Calculated properties

a mean-field microkinetic model on rev-vdW-DF2 (worse than guessing on published processes) gives thermal ALD of CuAl on Al/Cu-terminated η2-CuAl(001) (axes b < c < a) from Cu(hfac)(vtms), then AlH3(N(CH3)3) (doses: 10 Pa for 2 s then 100 Pa for 10 s, with 5 s purges, hfac: hexafluoroacetylacetonate, vtms: vinyltrimethylsilane, SiC5H12) (remark: this model missed its lab check; the precursor already loosens a ligand as it lands; the model has no sink for the precursor's carbon, so any that stays limits growth; some by-products' volatility is assumed; saturation is unsure, as dense layers rebuild the surface; the cycles deposit an excess of the co-reactant's metal, with solid Al2O3 favoured; the co-reactant alone keeps depositing its own metal) a net Al growth per cycle (100 °C) of 370 atoms/nm², a net Cu growth per cycle (100 °C) of 0.00 atoms/nm², a net Al growth per cycle (200 °C) of 100000 atoms/nm² and a net Cu growth per cycle (200 °C) of 0.0081 atoms/nm². a mean-field microkinetic model on rev-vdW-DF2 (worse than guessing on published processes) predicts that thermal ALD of Al3Ta on Al-terminated Al3Ta(110) from Ta(CH3)3Cl2, then Al(CH3)2Cl, then H2 (doses: 10 Pa for 2 s then 100 Pa for 10 s then 100 Pa for 10 s, with 5 s purges) (remark: this model missed its lab check; growth from the precursor alone may be false; the model has no sink for the precursor's carbon, so any that stays limits growth; saturation is unsure, as dense layers rebuild the surface; no growth of Al3Ta, with solid TaC favoured; that may be false, as this functional puts deposition too far uphill) has a net Al growth per cycle (100 °C) of -0.0059 atoms/nm² and a net Ta growth per cycle (100 °C) of 0.00 atoms/nm².